{"compound": "orthorhombic CuAgO (copper silver oxide)", "space_group": "Cmme, no. 67", "method": "DFT (PBE)", "remark": "doubtful: the cell and its end members may not have kept one structure", "ΔH_mix relative to Cu₂O (Pn-3m) and Ag₂O (Pn-3m) [meV per atom]": -26.29}
{"compound": "rhombohedral Cu₃AgO₂ (copper silver oxide)", "space_group": "R-3m, no. 166", "method": "DFT (PBE)", "remark": "doubtful: the cell and its end members may not have kept one structure", "ΔH_mix relative to Cu₂O (Pn-3m) and Ag₂O (Pn-3m) [meV per atom]": -31.72}